[DFT-r2SCAN] ordered ScOCl0.5Br0.5, selenium incorporated on the bromine sublattice in a sheet, site fraction 1/4 (remark: doubtful): conduction band minimum below the vacuum level = 6.40 eV
[DFT (LDA)] cobalt silicide (Co2Si3) [P-3m1]: average DOS within approximately ±0.2 eV of the Fermi level = 0.312 states/eV per atom
[r2SCAN+rVV10] Mg-Ni-In compound MgNi6In5 [C2/m], (100) face, 6.5 Å thick film (remark: doubtful: it includes the strain energy of another functional's geometry): surface energy γ = 1.33 J/m2
[DFT-HSE06] Sc-Pd-Cu-Ga compound Sc4PdCu2Ga [R-3m], (10-10) face, 4.0 Å thick film (remark: doubtful: it includes the strain energy of another functional's geometry): surface energy γ = 1.51 J/m2
[DFT-r2SCAN] Mg-Sc-Zn compound Mg2ScZn [I4/mmm]: average volume per atom = 20.2 Å³ per atom
[DFT-HSE06] Ti-Fe-Pd compound Ti4FePd3 [P4/mmm], (110) face, 8.0 Å thick film: average DOS within approximately ±0.2 eV of the Fermi level = 0.619 states/eV per atom
[r2SCAN+SOC] Zr-Nb-Zn compound Zr4NbZn5 [P4/mmm], (110) face, 7.1 Å thick film (remark: doubtful: it includes the strain energy of another functional's geometry): surface energy γ = 1.79 J/m2
[DFT-HSE06] Sc-Cu-Al compound Sc3Cu2Al [P4/mmm]: average DOS within approximately ±0.4 eV of the Fermi level = 0.487 states/eV per atom
[rVV10] ordered ScSbSe1.5Te1.5 [Cm], isolated sheet, 1 ML: cleavage energy = 0.44 J/m2
[vdW-DF] barium lead fluoride (Ba2PbF6) [Immm], (001) face, 12.8 Å thick film (remark: doubtful): calculated minimum vertical band gap = 5.283 eV
[DFT-r2SCAN] Fe-Pd-Pt-Ni compound Fe3PdPtNi2 [P-1]: average volume per atom = 12.6 Å³ per atom
[r2SCAN+D3(BJ)-ATM+SOC] W5RuIr4 [P4/mmm], (110) surface, 7.8 Å film: vacuum work function = 4.85 eV